* Nb₅Si₃ in I4/mcm: DFT (PBEsol) lattice parameter along the a axis 6.545 Å, lattice parameter c 11.80 Å, density ρ 7.209 g/cm³, mean distance to the closest neighbouring atom 2.553 Å, shortest Nb nearest-neighbour distance 2.569 Å, distance from Nb to its farthest first-shell neighbor 3.220 Å; vs experiment: a = 10.01, c = 5.07 Å (β, tetragonal), density = 7.16 g/cm³